Simulation summary

ordered Hg$_{0.5}$Zn$_{0.5}$S in P-3m1 by PBEsol+D3(BJ) (remark: doubtful: it relaxed to a cell whose proportions differ from the given one's by over 8%; without LO-TO splitting) -> ω$_{max}$(Γ) 289 cm⁻¹
Pb$_2$HfTiO$_6$ in P4/mmm by SevenNet-0 (machine-learned potential) (remark: without LO-TO splitting) -> ω$_{max}$(Γ) 715 cm⁻¹
ordered Ge$_{0.875}$Si$_{0.125}$ in P3m1 by SevenNet-0 (machine-learned potential) (remark: without LO-TO splitting) -> ω$_{max}$(Γ) 313 cm⁻¹
YPdZnAl in F-43m, fixed ScPdZnAl cell by MACE-MPA-0 (machine-learned potential) (remark: without LO-TO splitting) -> ω$_{max}$(Γ) 268 cm⁻¹
Hg$_2$BiCl in R3m by MACE-MPA-0 (machine-learned potential) (remark: without LO-TO splitting) -> ω$_{max}$(Γ) 131 cm⁻¹
ordered Si$_{0.5}$Ge$_{0.25}$Sn$_{0.25}$ in P3m1 by MACE-MPA-0 (machine-learned potential) (remark: without LO-TO splitting) -> ω$_{max}$(Γ) 393 cm⁻¹
BaPbO3 in Imma, +0.5% uniaxial strain along [100] by GGA-PBEsol (remark: without LO-TO splitting) -> ω$_{max}$(Γ) 590 cm⁻¹
RbCa4AsO3 in P-6m2, +1.6% uniaxial strain along [0001] by GGA-PBE (remark: without LO-TO splitting) -> ω$_{max}$(Γ) 484 cm⁻¹